Calculated properties

C on O's site next to La on Hf's site in monoclinic HfO2 (P21/c) (on the O site with 3 Hf neighbours at a mean 2.08 Å, net spin 0 μB at charge +3 and 1 μB at charge +2) was studied in DD-r2SCAN (remark: it has rearranged away from the named sites; such barriers missed their lab check, and real ones can be far lower), where its activation barrier for capture of an electron at charge +3, Marcus model equals 0.49 eV.
An O atom (bonded to 2 In and 2 Zn; 3.47 Å from the defect) at an O vacancy (charge 0; the missing O was bonded to 2 In, 1 Ga and 1 Zn; nearest metals In at 1.7 Å, Zn at 1.9 Å, Ga at 2.1 Å, In at 2.7 Å and Zn at 3.7 Å) in In-Ga-Zn oxide (amorphous, 2:1:3 metal atomic ratio) was studied in HSE06 on r2SCAN geometries (remark: such values missed their lab check; a learned potential made the glass), where its ¹⁷O QCC (C_Q) equals 1.89 MHz.
a bilayer of α-In2Se3-type In2S3 (fourfold side up) on α-In2Se3-type In2S3 (fourfold side down) sliding from AbBcA BaCcB to AbBcA CbAaC stacking (under a vertical pressure of 2 GPa, sites lettered from the bottom, anions in capitals) was studied in DFT (LDA) (remark: not checked against measurements; a layer's own planes slip at some shifts, so it may keep its form only by symmetry), where its lattice constant (fixed at the monolayer value) equals 3.824 Å, its change in electrostatic potential difference across the slab (vacuum above minus vacuum below) equals -61.2 mV and its reversible 2D polarisation P⊥ (half the absolute change in perpendicular dipole moment per unit area) equals 0.271 pC/m.
Within r2SCAN with half a core hole, an O atom (neighbours Ga at 1.92 Å (which has 4 O), Zn at 1.94 Å (4 O), Zn at 2.00 Å (4 O), Zn at 2.16 Å (4 O)) in Ga-Zn-O in the amorphous phase (Ga:Zn at. ratio 2:1) (quenched, defect-free, sample ID 4, 1 eV broadening applied, energy calibrant: measured ZnO peak) (remark: not checked against measurements; a learned potential made the glass) is found to have an O K-edge absorption cross section at the 1st of 4 peaks of 1.28 Mb, an O K-edge XAS peak cross-section (peak 2 of 4) of 0.96 Mb, an O K-edge XAS peak height (absolute cross section, 3rd of 4 peaks) of 0.70 Mb and an O K-edge absorption cross section at the 4th of 4 peaks of 0.60 Mb.
Within harmonic transition-state theory on optB88-vdW//rev-vdW-DF2, the reaction SiH2Cl2* → SiH2Cl* + Cl* on Si-terminated C54-TiSi2(111) precovered with 15.4 F per nm² (1.36 nm² cell) (remark: the same calculation in rev-vdW-DF2 missed its lab check on clean surfaces' barriers; the surface itself rearranges; the layer rearranges into a lower form than its reference; the layer has a lower arrangement that the search missed; counts from the reactant's rearranged layer; may include a further rebuilding of the surface) is found to have a base-10 logarithm of the forward reaction rate constant in s⁻¹ at 200 °C of -6.3, a base-10 logarithm of the forward reaction rate constant in s⁻¹ at 300 °C of -3.3 and a base-10 logarithm of the forward reaction rate constant in s⁻¹ at 400 °C of -1.1.
A Zr monovacancy in zircon (ZrSiO4) (spin-polarized, total moment 1 μB at charge state +1 and 0 μB at charge state 0) was studied in DFT-r2SCAN (remark: the spin is unsure; from an extrapolated curve; such barriers missed their lab check, and real ones can be far lower), where its height of the crossing point above the initial-state minimum in the configuration coordinate diagram, hole capture at q = 0 equals 0.04 eV and its nonradiative hole capture barrier in the Marcus approximation, charge state 0 before capture equals 0.08 eV.
the ring-opening step cyclo[C(CH2C)CHCHCHCH]* -> CHCHCHCHCCH2C* on the Ir(100) surface was studied in rev-vdW-DF2 (remark: not checked against measurements), where its energy of reaction with all species adsorbed separately equals 0.38 eV.
Within HSE06 on r2SCAN geometries, interstitial Ir in amorphous GeSe2 (averaged over cells with only the lowest-energy site of each counted) (remark: not checked against measurements; a learned potential made the glass; the guest binds to a flaw of the glass in some cells) is found to have a (1+/0) donor level above the valence band of 0.90 eV and a (0/1-) acceptor level above the valence band of 0.93 eV.
Within r2SCAN-D4//ωB97X-D3(BJ), gaseous MnCp(CO)(N2) (name: carbonyl(cyclopentadienyl)(dinitrogen)manganese) (remark: not checked against measurements) is found to have a vertical photodetachment energy of the anion of 1.28 eV.
The etch step (*O)2SiF2 + F(g) → (*O)SiF3 + *O• (F• breaking the Si-O back bond, from the Si side; once the site has reacted with 1 HF) on α-cristobalite SiO2(101) at a surface fluorine density of 4.9 nm⁻² (surface unit cell of 1.63 nm²) was studied in r2SCAN+rVV10 (remark: this method missed its lab check on barriers; a barrierless path may exist; a structure isn't fully relaxed; semilocal DFT tends to lower or remove radicals' barriers), where its energy of the TS referenced to the separated reactants equals -0.31 eV.
Within r2SCAN molecular dynamics, the recoil ejection of H from the surface of Si(100)-(2×1), with one H on each dimer atom, then modified (added HF: 5.1 per nm²) (kick along the outward normal to the H atom, which has 1 H-Si bond to the surface and is outermost, 1.18 nm² cell at 0 K, one trajectory after a recoil of 4.345 eV) is found to have a normal kinetic energy of the H atom at 1.93 fs of 3.44 eV, a normal kinetic energy of the H atom at 4.25 fs of 1.94 eV, a normal kinetic energy of the H atom at 7.39 fs of 0.89 eV, a normal kinetic energy of the H atom at 12.28 fs of 0.41 eV and a normal kinetic energy of the H atom at 18.38 fs of 0.24 eV.
Within rev-vdW-DF2, an ordered monolayer of the thiol C18H38S (R-SH → RS* + H*, R = octadecyl, H* on a surface anion) on clean hexagonal La2O3(0001) (packing density 3.74 molecules/nm², 2 per supercell) (remark: not checked against measurements; includes a rearrangement of the surface) is found to have a grafting energy per molecule from the vapour onto the ungrafted surface (favourable when negative) of -2.74 eV and an areal reaction energy ΔE/A (uncoated surface and gas as reference, ΔE < 0 favorable) of -10.3 eV/nm².
Within transition-state theory with Eckart tunneling on ωB97M-V//ωB97X-D3(BJ), the gas-phase protolysis Mo(CH2CHCH2)Cp(CO)2 + CH3CH(CH3)OH → Mo(CH3CH(CH3)O)Cp(CO)2 + CH3CHCH2 (remark: this method missed its lab check on rates) is found to have a decadic logarithm of the reaction rate constant in cm³ per molecule per second at 100 °C in the high-pressure limit of -28.4, a decadic logarithm of the reaction rate constant in cm³ per molecule per second at 200 °C in the high-pressure limit of -25.8, a decadic logarithm of the reaction rate constant in cm³ per molecule per second at 300 °C in the high-pressure limit of -24.0 and a decadic logarithm of the reaction rate constant in cm³ per molecule per second at 400 °C in the high-pressure limit of -22.7.
Within r2SCAN on HSE06 geometries, a complex of C on the Al site and Zn on the Al site in corundum (aluminium oxide) (charge +2, spin 1, about C1 symmetry, nucleus: O with 2 Al at 1.86 to 1.90 Å and 1 Zn at 1.96 Å, with the most spin) is found to have an oxygen-17 quadrupole coupling constant (QCC) of -10.6 MHz and an integrated spin magnetization in the atom's Voronoi volume of 0.669 electrons.
An O atom (bonded to 2 In and 2 Zn; 3.43 Å from the defect) at interstitial H (charge -1; as a hydroxyl; nearest metals Zn at 2.5 Å, Zn at 2.8 Å, In at 2.8 Å, In at 2.8 Å and Zn at 2.8 Å) in In-Ga-Zn oxide (amorphous, 5:1:3 metal atomic ratio) was studied in DFT-r2SCAN (remark: such values missed their lab check; a learned potential made the glass; it may ionize in a larger cell; metals trap two of the electrons, and in HSE06 such forms are almost never as stable as charge +1; includes a lasting rearrangement of the glass; the sign means little, as η is near 1), where its ¹⁷O QCC (C_Q) equals -2.38 MHz and its asymmetry ηQ of the quadrupole coupling tensor equals 0.96.
Within DFT-r2SCAN, diffusion of B along the (20-21)[1-210] symmetric tilt GB in hcp Ru (remark: this method missed its lab check) is found to have an energy of B in the substitutional position above its ground-state configuration there of 0.93 eV and an energy of B in the interstitial position above its ground-state configuration there of 0.00 eV.
The ligand transfer F* + Si(CH3)4 → CH3* + SiF(CH3)3, which hands CH3 to a top Ga atom (originally bonded to 5 F) on non-crystalline GaF3 (surface unit cell of 1.39 nm²) was studied in rev-vdW-DF2//r2SCAN+rVV10 (remark: not checked against measurements; one site of one small amorphous model; the product has a lower form), where its E_rxn, isolated reactants to isolated products equals 0.17 eV and its product desorption energy equals 1.08 eV.
a rutile TiO2/GeO2 (101) superlattice (1 then 3 cation planes per repeat, cell relaxed to zero stress and then held fixed, P21/c symmetry, axes referred to ideal rutile, one domain, 0 K) was studied in r2SCAN+rVV10 with PBEsol's Born charges and ε∞ (remark: this method missed its lab check; undoped rutile TiO2 comes out much too soft), where its effective dielectric permittivity across the layers for a field swing of ±1 MV/cm equals 17.8, its induced dipole moment per unit volume perpendicular to the layers at 1 MV/cm equals 1.49 μC/cm² and its Wst (1 MV/cm, E ⊥ layers) equals 0.75 J/cm³.
the gas-phase protolysis Pt(CH3)3Cp + HBr → Pt(CH3)2CpBr + CH4 was studied in PW6B95-D3(BJ)//ωB97X-D3(BJ) (remark: the same calculation in ωB97M-V missed its lab check on activation energies), where its enthalpy change at 298 K from the separated reactants to the singlet activated complex of step 1 of 2 equals 93.5 kJ/mol.
a ZrSSe/ZrSe2 stack with the upper layer slid 1/6 of the long diagonal away from AbC CaB stacking, ZrSSe uppermost in Se-Zr-S order from the bottom (sites lettered from the bottom, anions upper-case, strained to a shared lattice, AbC AbC at 1/3) was studied in r2SCAN+rVV10 (remark: not checked against measurements), where its relative stacking energy (AbC AbC taken as zero) equals 54.80 meV per unit cell, its d_int (distance between the layers' facing atomic planes) equals 3.443 Å and its ΔV (top vacuum − bottom vacuum) equals 88.3 mV.
Within DFT-r2SCAN, an O atom (bonded to 2 Ga and 1 Zn; 3.29 Å from the defect) at an O vacancy with one H 2.8 Å away (charge -1; as H on metal; the missing O was bonded to 1 In, 1 Ga and 2 Zn; the metals nearest to the vacant site are Ga at 1.5 Å, In at 1.8 Å, Zn at 2.7 Å, Zn at 2.9 Å and Zn at 3.0 Å) in In-Ga-Zn oxide (amorphous, 3:1:2 metal atomic ratio) (remark: such values missed their lab check; a learned potential made the glass; it may ionize in a larger cell; metals trap two of the electrons, and in HSE06 such forms are almost never as stable as charge +1) is found to have a ¹⁷O QCC (C_Q) of 5.31 MHz and an asymmetry ηQ of the quadrupole coupling tensor of 0.37.
Re on the Al site in AlIr (No. 221) was studied in PBEsol on r2SCAN geometries (remark: not checked against measurements), where its Re impurity formation energy, referenced to bulk Re and bulk Al equals 4.60 eV.
Within DFT-HSE06, V_O–2H complex near the interface of a-La2O3 on a-SiO2 (d_int = 6.0 Å (in a-SiO2, from interface #1)) (remark: one site in one model; one charge is only metastable; this method missed its lab check) is found to have a trap energy ET − EV for the +1/0 transition, with respect to the a-La2O3 valence band of -0.93 eV.
Within DFT-HSE06, In on the Bi site in tellurobismuthite (bismuth(III) telluride) (remark: a further charge may be stable; this method missed its lab check) is found to have a maximum stable charge state of 0.00 e.
Within rev-vdW-DF2, a parallel heterobilayer of CdCl2 on SnSe2 in the stacking midway between AbC AbC and AbC BcA (stacking listed bottom to top, anions in uppercase, layers strained to a common in-plane lattice constant) (remark: not checked against measurements) is found to have a ΔV (top vacuum − bottom vacuum) of 63.2 mV.
The removal of one surface atom as Ag(g) on clean Ag(111) surface after uptake of 4.6 H atoms/nm² (surface unit cell of 0.86 nm²) was studied in RPBE//r2SCAN+rVV10 (remark: not checked against measurements; an upper bound), where its energy required for removal at the least strongly held site found, any ligands being taken from the surface equals 2.46 eV.
Dissolved Bi in Al (Fm-3m) was studied in RPBE on r2SCAN geometries (remark: the same calculation in r2SCAN missed its lab check on differences between solutes), where its equilibrium vacancy-mechanism diffusion activation energy Q, measured from its lowest-energy site equals 0.74 eV.
The band of the wag of NH2 bonded to Hf and Si (the higher in wavenumber of 2 such; one mode per cell) at the reacting site after the step N-H* + N-Hf(NH2)3* → (N)2Hf(NH2)2* + NH3 (earlier: HfCl4 binds at N-H and loses Cl as HCl, then NH3 replaces the grafted group's Cl with NH2, releasing HCl (three times)) on (0001) face of beta-Si3N4 carrying 6.0 NH2 sites and 6.0 NH sites per nm² (1.5 nm² supercell) was studied in rev-vdW-DF2 (remark: such values missed their lab check in r2SCAN+rVV10; the product may have lower forms), where its ω_harm equals 848 1/cm.
Within DD-RSH-CAM + a hydrogenic model with r2SCAN's band mass, interstitial Li in Ge4Se3S (P-1) (an ordered alloy) (remark: a lower state may be missing; this method missed its lab check) is found to have a (1+/0) donor level above the valence band of 1.40 eV and a (1+/0) donor level below the conduction band of 0.01 eV.
A complex of Ca on the Zr site and Si on the Zr site in monoclinic zirconium oxide (charge -1, spin 1/2, about C1 symmetry, nucleus: Ca with 7 O at 2.19 to 2.61 Å, part of the defect, 4.69 Å from the atom with the most spin) was studied in DD-PBE0 on HSE06 geometries (remark: this charge is never the stable one), where its calcium-43 NQCC equals -5.16 MHz and its integrated spin magnetization in the atom's Voronoi volume equals 0.006 electrons.
Within rev-vdW-DF2, an ordered monolayer of the sulfonic acid C6H6O3S (R-SO3H → RSO3* + ½ H2, R = phenyl) on bare Ta(110) (5.21 molecules per nm², 2 per cell) (remark: this kind of calculation missed its lab check; such changes were mostly too negative; a packing with broken molecules is lower, so the layer may not last) is found to have a WF shift vs. uncoated substrate of -2.82 eV.
Within DFT-HSE06, a germanium vacancy (V_Ge) in the vicinity of the Ge(001)-GeO2 interface (0.9 Å into the Ge from interface 1, at a site bonded to 2 Ge + 2 O, Fermi level at the VBM of Ge, against Ge) (remark: one site in one model; includes a wider rearrangement of the stack; not converged with the cell's size; not checked against measurements) is found to have a formation energy of the -2 charge state of 2.67 eV and a formation energy of the -3 charge state of 3.58 eV.